First-principles data

Calculations on RbNp2F11 (Ibam, no. 72) with r²SCAN+U yield an energy above the convex hull of 18 meV atom⁻¹ and a mass per unit volume of 4.33 g/cc.
With r²SCAN, we obtain for Fe2Pd8Bi (C2/m, no. 12) a site-projected magnetic moment of Fe of 3.51 μ_B.
Calculations on HfNb2Mo (P4/mmm, no. 123) with r²SCAN yield a Nb quadrupolar coupling constant CQ (absolute value) of 12.3 MHz, a Nb NQR frequency ν_NQR (highest line) of 2.05 MHz, a zz component of the Mo electric-field-gradient tensor in its principal axis system of 0.74 ×10²¹ V/m², a quadrupole asymmetry parameter for molybdenum of 0.00, a Mo quadrupolar coupling constant CQ (absolute value) of 0.393 MHz and a Mo NQR frequency ν_NQR (highest line) of 0.118 MHz.
Calculations on Sc2ZrCu4Ge4 (Immm, no. 71) with r²SCAN yield an E_f of -0.59 eV per atom.
Calculations on Pt3Cu3Ga2 (Pmmm) with r²SCAN yield an imaginary part of the interband dielectric function at 3 eV of 13 and an imaginary part of the interband dielectric function at 5 eV of 6.7.
Calculations on Fe3InSn5 (P6/mmm, no. 191) with r²SCAN yield a volume of 22.4 Å^3/atom.
With r²SCAN, we obtain for AgAu3ZnGa (P2_1/m, no. 11) an unscreened free-electron (Drude) plasma energy of 6.42 eV, a lowest bare plasma energy over all polarisations of 6.26 eV, a plasmonic figure of merit −ε′/ε″ at 633 nm of 1.2, an αs (opaque sample) of 21 %, a T_vis of a 10 nm film of 25 % and a width of the energy range where the principal components of Re ε differ in sign of 0.00 eV.
With r²SCAN shifted to the HSE06 gap, we obtain for TlGa(SeO4)2 (C2/m, no. 12) a refractive index at 589 nm nearly normal to the bc plane of 1.82, a b-axis refractive index at 589 nm of 1.82 and a refractive index at 4° from [001] at a wavelength of 589 nm of 1.87.